Formula, System, Functional, Remark, Result
clean Mo(110) surface, "Ti atom (bonded to 4 O, and to 2 Mo of the surface) of intact adsorbed Ti(OMe)4, surface concentration Γ = 0.89 nm⁻²", PBEsol ΔSCF on r²SCAN+rVV10 geometries, not checked against measurements; less sure for a transition metal in a compound, "core-level Ti 2p3/2 binding-energy shift (relative to Ti bonded to 4 O in gaseous Ti(OMe)4, after adding the adsorbate-free surface's work function) -3.01 eV"
bare TiN(100), "surface Ti atom (bonded to 5 N, and to Al of the adsorbate; 0.1 Å below the adsorbate-free surface's top heavy atom) beside the adsorbed product of the step AlEt3 → AlEt2* + Et*, coverage 0.86 per nm²", r²SCAN ΔSCF on r²SCAN+rVV10 geometries, "its lab check passed, but had no case like this; the product may have lower forms", Ti 2p3/2 CLS relative to the substrate component -0.09 eV; initial-state part of BE(Ti 2p3/2) − BE(substrate Ti 2p3/2) -0.21 eV; Ti 2p3/2 final-state shift vs. the substrate line 0.12 eV
hydroxylated anatase TiO₂(001) slab with 4.7 terminally bound OH per nm² of surface, "surface Ti atom (bonded to 4 O, and to O of the adsorbate; 1.5 Å below the adsorbate-free surface's top heavy atom) beside the adsorbed product of the step OH* + AcOH → OAc* + H2O, surface concentration Γ = 0.78 nm⁻²", HSE06 ΔSCF on r²SCAN+rVV10 geometries, the real surface's full reconstruction is left out; the product may have lower forms; less sure for a transition metal in a compound, Ti 2p3/2 CLS relative to the substrate component -0.23 eV
bare TiSi₂ (001) substrate (C54 phase), "surface Ti atom (bonded to 7 Si, and to 5 C of the adsorbate; 0.4 Å above the adsorbate-free surface's top heavy atom) beside reacted TiCp(NMe2)3 (split into C6H18N3Ti (on Si and Ti) and C5H5 (on Ti)), surface concentration Γ = 0.64 nm⁻²", PBEsol ΔSCF on r²SCAN+rVV10 geometries, "its lab check passed, but had no case like this; the thin slab distorts; the surface is metastable, as it has a lower form; other products may be lower", Ti 2p3/2 CLS relative to the substrate component 0.86 eV
"hydroxylated hexagonal (wurtzite) ZnO(101̄0) with terminal OH at 3.0, bridging OH at 3.0 and H₂O at 3.0 per nm²", "Ti atom (in Cl3Ti; bonded to 3 Cl, and to 2 O of the surface) of the adsorbed product of the step O-H* + TiCl4 → O-TiCl3* + HCl, surface concentration Γ = 0.75 nm⁻²", PBEsol ΔSCF on r²SCAN+rVV10 geometries, "not checked against measurements; the product may have lower forms; less sure, as electrons probably drifted into a level that the hole pulls down; less sure for a transition metal in a compound", E_B(Ti 2p3/2) − E_B(Ti 2p3/2 of Ti bonded to 4 Cl in gas-phase TiCl₄) -3.18 eV
"silicon (100) surface (2×1) whose dimers each carry one hydrogen atom and one OH group, with all the groups on the same side of the row", "Ti atom (bonded to 4 Br, and to O of the surface) of intact adsorbed TiBr4, surface concentration Γ = 0.85 nm⁻²", HSE06 ΔSCF on r²SCAN+rVV10 geometries, "not checked against measurements; the surface is metastable, as it has a lower form; less sure, as electrons probably drifted into a level that the hole pulls down; less sure for a transition metal in a compound", E_B(Ti 2p3/2) − E_B(Ti 2p3/2 of Ti bonded to 4 Br in gas-phase TiBr₄) -2.57 eV